DFT results

* TlGaPAs(11-20) surface [No. 156], film thickness 6.1 Å: DFT-LDA ionization potential 5.3 eV
* Fe3CoPdNi(0 1 0) surface [No. 38], film thickness 5.3 Å: DFT-LDA surface energy 2.8 J/m²
* WO2, (110) film, about 10 Å thick, with S for the outermost O: r2SCAN meta-GGA calculated band gap 0.0 eV
* SnZnS2 [No. 160], atomically thin sheet, 1-layer: PBE0@PBE (remark: doubtful) ionization potential 6.9 eV
* Fe2CoNi(1 1 0) surface [No. 123], film thickness 8.1 Å: DFT (PBEsol) density of states within about 0.2 eV of the Fermi level 0.775 states/eV per atom, spin polarisation near the Fermi level -64.65 %, largest spin moment on one atom 2.889 μB
* Sb2Te2S, atomically thin sheet: PET-MAD-S 1.6 (machine-learned potential) energy of formation -0.1 eV per atom
* ordered AlP0.4As0.6(11-20) surface [No. 160], film thickness 7.9 Å: LAK calculated smallest direct gap 2.008 eV
* Y2O3(0 1 0) surface [No. 56], film thickness 6.1 Å: DFT (PBEsol) ionization potential 5.7 eV
* PdTe, (11-20) slab, roughly 10 Å in thickness, outermost Pd sites occupied by Ni: DFT (PBEsol) work function 4.7 eV
* galena (PbS), neutral oxygen in an interstitial position (O_{i}), 32-atom host supercell: HSE06 hybrid DFT calculated widest gap near the Fermi level 0.648 eV, calculated gap between filled and empty levels 0.648 eV [experiment: undoped PbS (galena, Fm-3m): band gap 0.4 eV]
* theta-TaN(11-20) surface [No. 187], film thickness 5.9 Å: DFT (PBE) mean distance to the nearest neighbour 2.119 Å, distance between the film's outermost nuclei 4.210 Å, shortest distance between two atoms 2.062 Å
* 1T-HfS2, atomically thin sheet, 4-layer-thick film: r2SCAN+rVV10 electron affinity 5.2 eV
* Al4GeO8 [No. 12]: DFT (PBEsol) hole mass (harmonic mean over directions) 5.189 m_e
* ordered Mg0.5Zn0.5O [No. 156], neutral oxygen monovacancy (V_{O}) (next to 4 Mg), 32-atom cell, μi = μi(pure element): SevenNet-l3i5 (machine-learned potential) defect formation energy 6.5 eV
* fluorite-type NiSi2, neutral silicon monovacancy (V_{Si}), in the nickel-rich limit, using a cell of 24 atoms: DFT (PBE) defect formation energy 0.2 eV
* ScTaB4 [No. 47], zirconium replacing scandium (Zr_{Sc}), site fraction 1/4: DFT (PBE) lattice constant a 3.106 Å, lattice constant b 3.406 Å, lattice constant c 5.393 Å, mean distance from the doped site to its 12 nearest neighbours 2.492 Å, change in volume per atom 0.711 %
* GaB3P4 [No. 215]: DFT (PBEsol) volume 13 Å³ per atom
* ZrNiSi2(0 1 0) surface [No. 31], film thickness 17.2 Å: DFT-LDA density of states within about 0.2 eV of the Fermi level 0.414 states/eV per atom
* K2PtH4 [I4/mmm], (100) surface, 8.5 Å film: PBE0@PBE calculated smallest direct gap 4.758 eV
* VSnS4 [No. 10]: PBE+D3(BJ) energy of formation -0.7 eV per atom
* Ga3Al3P2As4 [No. 156], magnesium replacing aluminum (Mg_{Al}) (next to 3 As and 1 P), 8.33% Mg-doped: DFT (PBE) (remark: doubtful: the moment doesn't fit the electron count, so bands are partly filled on this k-mesh) net spin moment of the cell 0.526 μB, largest spin moment on one atom 0.045 μB
* Ag2CdSn(0 1 0) surface [No. 11], film thickness 4.8 Å: DFT (PBE) work function 4.2 eV
* SnGe3Te4 [Cm], (010) surface, 10.6 Å film: DFT (PBEsol) ionization potential 4.6 eV
* SnSi3CGe3(0 1 0) surface [No. 8], film thickness 3.8 Å: DFT (PBEsol) electron affinity 4.3 eV
* YTaO4 [I-4m2], (100) surface, 4.0 Å film: HSE06@PBE electron affinity 2.2 eV
* HfSnS4 [Imma], (110) surface, 7.7 Å film: r2SCAN meta-GGA mean distance to the nearest neighbour 2.437 Å, distance between the film's outermost nuclei 5.880 Å, shortest distance between two atoms 2.395 Å
* TaAl [No. 166]: revPBE density of states within about 0.4 eV of the Fermi level 0.691 states/eV per atom
* wurtzite GaN [No. 186], lead replacing gallium (Pb_{Ga}), site fraction 1/18: PET-OMat-S (machine-learned potential) substitution energy 3.8 eV
* CoNiSi2, (110) slab, ~9 Å slab cut parallel to the {110} planes of the tetragonal parent structure: DFT (PBE) work function 4.9 eV
* Cu [Fm-3m]: WC density of states within about 0.2 eV of the Fermi level 0.292 states/eV per atom, mean Fermi velocity 10.98 10⁵ m/s
* rocksalt HfC(1 1 0) surface, film thickness 6.5 Å: DFT-LDA surface energy 4.0 J/m² [experiment: HfC (phase not stated): mean surface energy 1.825 J/m² (1773 K, multiphase equilibrium)]
* ordered Sc0.875In0.125N [No. 12], neutral nitrogen monovacancy (V_{N}) (site 3 of 3), 32-atom host supercell: DFT (PBE) calculated widest gap near the Fermi level 0.451 eV, calculated gap between filled and empty levels 0.000 eV